First-principles data

unmodified copper (100), ordered monolayer of the alkyne C6H10 (R-C≡CH → RCC* + ½ H2, R = butyl)
functional: optB88-vdW on rev-vdW-DF2 geometries
remark: not checked against measurements; a small difference, which magnifies errors
differential reaction energy per molecule from 3.94 to 4.51 molecules/nm² (negative = favorable): -1.2 eV
differential reaction energy per molecule from 4.51 to 5.26 molecules/nm² (negative = favorable): -1.1 eV

disordered RuO2 layer on Ru(0001), with 3.8 OH per nm² (a model of ruthenium's native oxide), reaction Hf(NMe2)4 → C8H23HfN4* + H* (by C-H scission; Hf(NMe2)4 = tetrakis(dimethylamido)hafnium) at a full inhibitor layer of acetic acid (bound by AcOH + OH* → C2H3O2* + H2O; 3.8 per nm²), 1.57 nm² cell, gas at 10 Pa
functional: transition-state theory on optB88-vdW//r2SCAN+rVV10
remark: not checked against measurements; its electronic state is in doubt; one patch of a glass that a learned potential made; with estimated vibrations
common logarithm of the forward reaction rate coefficient (per second, from the adsorbed state) at 250 °C: 0.6

S diffusion along the coincidence interface of Cu(111) with β-Si3N4(0001), matched at 9:1 surface cells, rotated by 0°, Si3N4 strained by -0.3% and -0.3%
functional: DFT-PBEsol
remark: the same calculation in r2SCAN missed its lab check; an idealized interface
energy penalty for substitutional occupancy by S relative to its most stable state there: 0.00 eV
energy of the S_Cu–V_Cu pair relative to the most stable S state there: 0.07 eV
E(S interstitial or interstitialcy) − E(most stable S state there): 0.17 eV

otherwise Cl-covered Si(001)-2×1, reaction Cl* + H* → HCl(g) (recombinative desorption) at the two atoms of one dimer (Si-Cl and Si-H), 2.36 nm² cell
functional: transition-state theory on RPBE//r2SCAN+rVV10
remark: r2SCAN+rVV10 missed its lab check on barriers; the products lie above the transition state; the saddle may be that of another motion
log₁₀ of the first-order rate constant for barrier crossing at 400 °C, in s⁻¹: -3.6
log₁₀ of the first-order rate constant for barrier crossing at 600 °C, in s⁻¹: 0.5
log₁₀ of the first-order rate constant for barrier crossing at 800 °C, in s⁻¹: 3.1
log₁₀ of the first-order rate constant for barrier crossing at 1000 °C, in s⁻¹: 4.8

amorphous Ga2O3 with one O atom replaced by F, at an O site originally bonded to Ga at 1.86 Å, Ga at 1.86 Å, Ga at 1.91 Å
functional: DD-PBE0
remark: a learned potential made the glass; not checked against measurements; one site in one model; includes a lasting rearrangement of the glass
charge-state transition level (-/+) under the CBM: 0.91 eV

V5Si3 (#140), r2SCAN structure
functional: HSE06 + Boltzmann transport with a constant relaxation time
remark: the same calculation in r2SCAN missed its lab check on Hall coefficients for a constant mean free path; the mean Hall coefficient's sign depends on the scattering that is assumed
ordinary low-field Hall coefficient RH for B ∥ a at 295 K (negative for electrons): -0.614 ×10⁻¹⁰ m³/C
ordinary part of the weak-field Hall coefficient at 295 K for H//c (RH < 0 if electron-like): 2.92 ×10⁻¹⁰ m³/C
orientation-averaged normal Hall coefficient at 295 K (low field, negative for n-type conduction): 0.563 ×10⁻¹⁰ m³/C

Mo(PF3) adsorbed on Si-terminated tetragonal MoSi2(112)
functional: RPBE//rev-vdW-DF2
remark: the same calculation in rev-vdW-DF2 missed its lab check
formation energy referenced to solid Mo and gas-phase HF, PH3 and H2: -1.68 eV

a-InGaZnO (In:Ga:Zn = 3:2:1), O atom (bonded to 2 In and 1 Ga; 3.19 Å from the defect) at an O vacancy holding one H (charge +1; as H on metal; the missing O was bonded to 3 In and 1 Ga; nearest metals In at 1.9 Å, In at 2.2 Å, In at 2.6 Å, Ga at 2.7 Å and In at 3.8 Å)
functional: DFT (r2SCAN)
remark: not checked against measurements; a learned potential made the glass; without the cell's charged background, about 0.2 eV higher per unit of positive charge; with the core hole its sign may differ
O 1s XPS binding energy shift (initial-state approximation) referenced to the mean of all O sites in the defect-free film: -0.20 eV
initial-state O 1s core-level shift (CLS) from the same atom's binding energy in the pristine structure: 0.08 eV

the gas-phase dissociative electron attachment e⁻ + InHMe2 → InMe2⁻ + H
functional: r2SCAN-D4//ωB97X-D3(BJ)
remark: not checked against measurements
0 K thermochemical threshold energy: 1.72 eV

pristine α-Al2O3(0001), F atom (bonded to Cl, and to Al of the surface) of intact adsorbed ClF3, coverage 0.73 per nm²
functional: PBEsol ΔSCF on r2SCAN+rVV10 geometries
remark: not checked against measurements; at best metastable, as a reacted form is lower; less sure, as electrons probably drifted into a level that the hole pulls down
shift in fluorine 1s binding energy from that of fluorine bonded to chlorine at a distance of 1.71 Å in ClF3 vapour: -1.21 eV

SiHMe3 adsorbed on hydroxylated anatase TiO2(001), with 4.7 terminal OH per nm², coverage 0.78 per nm², intact
functional: rev-vdW-DF2//r2SCAN+rVV10
remark: not checked against measurements; the real surface's reconstruction is left out
adsorption energy (negative if bound): -0.39 eV

conversion of [MoO2F2(H2O)2] to [MoOF3(OH)(H2O)] in water with uptake of HF and release of H2O
functional: ωB97M-V/SMD//B3LYP-D4 with 12 explicit outer waters plus a DLPNO-CCSD(T) correction found without them
remark: not checked against measurements, and ωB97M-V/SMD's mean absolute error on binding constants is 1.8 log units; a species often fell apart among outer waters
log K value for the reaction at 25 °C: -13.5

amorphous indium-zinc oxide (1:2 In:Zn), O atom (neighbours Zn at 1.89 Å (which has 2 O), Zn at 1.99 Å (4 O), Zn at 2.06 Å (4 O), In at 2.11 Å (5 O); 2.77 Å from the defect) at an O vacancy holding one H (charge 0; as H on metal; the missing O was bonded to 1 In and 3 Zn; nearest metals Zn at 2.0 Å, Zn at 2.2 Å, Zn at 2.3 Å, In at 2.4 Å and Zn at 2.7 Å)
functional: DFT (r2SCAN)
remark: a learned potential made the glass; it may ionize in a larger cell; this form is never the stable one in HSE06
local s spin magnetization inside the PAW sphere: 0.007 electrons
p component of the local spin magnetization in the PAW sphere: 0.073 electrons

F-decorated dangling bond on an As atom bonded to two Ga and one In near the interface between Al2O3 and the In0.5Ga0.5As(110) substrate, 1.0 Å into the In0.5Ga0.5As from interface 2, the lower (110) face of In0.5Ga0.5As against Al2O3
functional: DFT (r2SCAN)
remark: one site in one model; the site was built around H, so may be tight; a lower structure may be missing; the passivant doesn't stay bonded at the defect; the defect moves or rebonds away from this site; not checked against measurements
ΔE(passivation) with F2 molecules as the source or sink of atoms, for εF at midgap in In0.5Ga0.5As (negative values exothermic): -2.57 eV
passivation reaction energy (negative if exothermic) from HF, releasing 1/2 H2 (Fermi level at mid-gap of In0.5Ga0.5As): 0.24 eV

Mo_6 supported on single-layer h-BN, unreacted with the surface
functional: HSE06+D3(BJ)//r2SCAN+rVV10
remark: the same calculation in r2SCAN+rVV10 missed its lab check; the program warned about an electronic state
energy of the heaped or upright form less the flat-lying form: -2.13 eV

reaction SnH3(OH)(g) + e⁻ → SnH2(OH)⁺(g) + H⁻(g) + e⁻
functional: PBE0-D3(BJ)//ωB97X-D3(BJ)
remark: not checked against measurements
0 K thermochemical threshold energy: 9.93 eV

Ru(0001) with its terrace covered by 1.0 F per nm², etch step *RuO3 + *F → RuO3F(g) (the Ru is an adatom, and takes F from the terrace), 1.01 nm² cell
functional: r2SCAN+rVV10
remark: not checked against measurements; other bonds change too; the open-shell product is less sure
overall barrier including desorption (largest rise from any state to a later one): 6.06 eV

anatase TiO2 with 2 Ga for Ti and 1 Mo for Ti in 8 formula units, lowest arrangement found, stress-free, space group Cm, the ideal anatase cell's axes a ≤ b
functional: PBEsol on r2SCAN+rVV10 geometries
remark: this method missed its lab check
optical dielectric constant ε_opt (E ∥ a): 6.23
high-frequency dielectric constant along b: 6.17
optical-frequency dielectric constant for E ∥ c: 5.92

surface decomposition of SiH2I* to SiHI* + H* on the Si termination of NiSi2(111)
functional: rev-vdW-DF2
remark: not checked against measurements
ΔE_rxn (species adsorbed separately): 0.10 eV

fluorite-type PtGa2 (Fm-3m), (110) top surface, current in that plane and perpendicular to [1-10], single crystal with fully diffuse surfaces
functional: r2SCAN + a Boltzmann size-effect model
remark: not checked against measurements; its bulk resistivity comes from a calculation that missed its lab check
resistivity at 295 K for a film thickness of 5 nm: 17.6 μΩ-cm
resistivity at 295 K for a film thickness of 10 nm: 14.4 μΩ-cm
resistivity at 295 K for a film thickness of 20 nm: 12.6 μΩ-cm

dissociation of Al(OH2)⁺ into Al⁺ and H2O in the gas phase
functional: ωB97M-V//ωB97X-D3(BJ)
remark: not checked against measurements
reaction energy for dissociation at 0 K: 1.15 eV

isolated Co atom on defective free-standing ML 1H-WS2 (one V_S, upper S sublayer), where it lands from below
functional: r2SCAN+rVV10
remark: this method missed its lab check
z − z_mid, with z_mid the mid-plane of the sheet: -2.58 Å

a-InGaZnO (In:Ga:Zn = 1:1:4), O atom (bonded to 1 In and 3 Zn; 3.97 Å from the defect) at an O vacancy holding one H (charge +1; as H on metal; the missing O was bonded to 1 Ga and 3 Zn; nearest metals Ga at 1.7 Å, Zn at 1.9 Å, Zn at 2.5 Å, Zn at 2.6 Å and Zn at 3.2 Å)
functional: DFT (r2SCAN)
remark: such values missed their lab check; a learned potential made the glass; includes a lasting rearrangement of the glass
NQCC C_Q for ¹⁷O: 1.86 MHz
EFG asymmetry parameter η: 0.66

non-crystalline In2O3, O atom (bonded to 3 In; 3.13 Å from the defect) at interstitial H (charge -1; as a hydroxyl; nearest metals In at 2.3 Å, In at 2.6 Å, In at 2.7 Å, In at 2.8 Å and In at 3.0 Å)
functional: DFT (r2SCAN)
remark: such values missed their lab check; a learned potential made the glass; it may ionize in a larger cell; metals trap two of the electrons, and in HSE06 such forms are almost never as stable as charge +1; includes a lasting rearrangement of the glass
NQCC C_Q for ¹⁷O: 4.67 MHz
EFG asymmetry parameter η: 0.47

aqueous [Fe(C3H2O4)2(H2O)2]⁻, octahedral, sextet, ligand bound by 4 carboxyl O; ligand, in any protonation state: malonate
functional: B3LYP-D4/C-PCM with 12 explicit outer waters
mean length of the Fe–O bonds to the ligand's carboxyl donors: 2.002 Å
mean Fe–O(H2O) bond length: 2.072 Å
number of H-bonds donated to outer-shell waters: 4
nHB accepted from outer-shell waters: 7

gas-phase dissociation Nb(NtBu)H3⁺ (rearranged) → Nb(NtBu)H2⁺ (rearranged) + H
functional: ωB97M-V//ωB97X-D3(BJ)
remark: not checked against measurements; unsure, as CCSD(T) disagrees; a ground state's spin is unsure
reaction energy for dissociation at 0 K: 2.43 eV

breakdown of CH2CH already adsorbed on Ni/Si-terminated NiSi(111) into CH2* and CH*
functional: RPBE//rev-vdW-DF2
remark: the barrier may be too low, as DFT didn't follow the whole path
activation barrier relative to the adsorbed reactant: 1.90 eV

reaction in which peracetic acid oxidizes the Ge–Si bond of the SiGe model cluster Ge(SiH3)(OH)2–SiH3 in water, 3 further explicit waters, etchant at 1 mol/L, multistep oxidation
functional: PBE0-D3(BJ)/SMD//B3LYP-D4
remark: this method missed its lab check
complexation free energy at 25 °C (reactant complex minus separated reactants): 13.7 kJ mol⁻¹
Gibbs free energy of the first transition state (Ge-O bond formation and 3 H transfers) relative to the separated reactants at 25 °C: 63.0 kJ mol⁻¹
Gibbs free energy at 25 °C of adduct intermediate Int1 referenced to the infinitely separated reactants: 29.0 kJ mol⁻¹
Gibbs energy of the second transition state relative to the separated reactants (Si-O forms and Ge-O breaks, 25 °C): 73.5 kJ/mol
Gibbs energy of the second intermediate relative to the separated reactants (with the bond whole, 25 °C): 58.5 kJ/mol
Gibbs energy of the third transition state relative to the separated reactants (Ge-O forms, Ge-Si breaks, O-O breaks and 2 H transfers, 25 °C): 68.6 kJ/mol

polar orthorhombic (Pca21) Hf0.5Zr0.5O2, (111) film at -2% biaxial strain, one quasi-random Hf16Zr16O64 cell, uniform polarization reversal through the tetragonal structure
functional: HSE06 on r2SCAN+rVV10 geometries
remark: not checked against measurements
ΔEsw (switching barrier): 45.2 meV per formula unit

the intermediate in the aqueous cleavage of the Si-O bond of Si(C2H5)(OH)2-OSiH3 (a cluster model of a low-k film or a silane's monolayer) by acid hydrolysis with H3O⁺, 3 further explicit waters, etchant at 1 mol/L, associative path; at this point: adduct
functional: ωB97M-V/SMD//B3LYP-D4
WBI of the Si–O bond to the leaving group: 0.45
central Si atomic charge (IAO): 1.78 e
IAO atomic charge on the departing O atom: -0.86 e

aqueous oxidation of the Si-Si bond of SiF-Si across the dimer of a nine-atom cage cut from Si(100) and capped with H (a cluster model of silicon) by HO2⁻, 3 further explicit waters, etchant at 1 mol/L, multistep oxidation
functional: r2SCAN-D4/SMD//B3LYP-D4
remark: this method missed its lab check; the change with temperature is unreliable
log10 of the reaction rate per bond in 1/s from the Eyring equation at 80 °C with 1 M etchant: 6.0

amorphous indium-gallium oxide (1:1 In:Ga), In atom (with a share of the trapped electrons; neighbours O at 2.10, 2.17, 2.40 and 2.64 Å; nearest metal In at 3.02 Å; 4.35 Å from the defect) at interstitial H (charge -1; as a hydroxyl; nearest metals Ga at 2.4 Å, Ga at 2.4 Å, Ga at 2.6 Å, In at 2.9 Å and In at 3.1 Å)
functional: r2SCAN ΔSCF
remark: not checked against measurements; a learned potential made the glass; it may ionize in a larger cell; metals trap two of the electrons, and in HSE06 such forms are almost never as stable as charge +1; includes a lasting rearrangement of the glass; without the cell's charged background, about 0.2 eV higher per unit of positive charge
ΔEB(In 3d) with respect to the pristine-film In average: -0.56 eV